Simulation summary

According to LDA, a Zn dopant on a Ga site in rhombohedral Sc4PdAu2Ga [#166] (on 1 of 4 sublattice sites) (remark: doubtful: it includes the strain energy of another functional's geometry) has a ΔE_sub of 0.6 eV.
According to SevenNet-l3i5 (machine-learned potential), a Ge dopant on a Ga site (site 2 of 2) in triclinic Ag2CdZn3Ga2S8 [#1] (on 1 of 4 sublattice sites) has a ΔE_sub of 1.2 eV.
According to vdW-DF3-opt1, a Sr dopant on a La site (site 1 of 2) in rhombohedral CaLa2Ir [#160] (on 1 of 14 sublattice sites) (remark: doubtful: it includes the strain energy of another functional's geometry) has a ΔE_sub of 0.5 eV.
At the SevenNet-0 (machine-learned potential) level, Si substituting for Ge in GeS2 [I-42d] (1 in 16) shows a ΔE_sub of -1.0 eV.
According to r2SCAN, Ge substituting for As (next to 2 Al and 2 Ga) in Ga3AlAs4 [P-4m2] (1 in 16) (remark: doubtful) has a ΔE_sub of 1.7 eV.
According to r²SCAN+rVV10, a Ti dopant on a Hf site (site 2 of 2) in hexagonal Hf2Pt3Ni3 [#194] (on 1 of 12 sublattice sites) has a ΔE_sub of 0.6 eV.
According to HSE06+D3(BJ), a Be dopant on a Se site (site 2 of 2) in epsilon-indium(II) selenide [#187] (on 1 of 16 sublattice sites) (remark: doubtful: it includes the strain energy of another functional's geometry) has a ΔE_sub of 4.8 eV.
At the vdW-DF3-opt2 level, a Sb dopant on a Pb site in tetragonal Y2Au2Pb [#136] (on 1 of 8 sublattice sites) (remark: doubtful: it includes the strain energy of another functional's geometry) shows a ΔE_sub of -0.4 eV.
At the HSE06 level, a Bi dopant on a Ti site in orthorhombic TiPdSi [#62] (on 1 of 8 sublattice sites) (remark: doubtful: it includes the strain energy of another functional's geometry) shows a ΔE_sub of 4.1 eV.
At the vdW-DF3-opt1 level, a Sn dopant on a vanadium site in trigonal CV2 [#164] (on 1 of 18 sublattice sites) shows a ΔE_sub of 3.1 eV.
According to SG4, a Br dopant on an I site (site 2 of 2) in rhombohedral K2ScTlI6 [#146] (on 1 of 24 sublattice sites) has a ΔE_sub of -0.5 eV.
According to r2SCAN, a Sc dopant on an In site (site 2 of 2) in trigonal La9In3O2 [#164] (on 1 of 6 sublattice sites) has a ΔE_sub of 1.9 eV.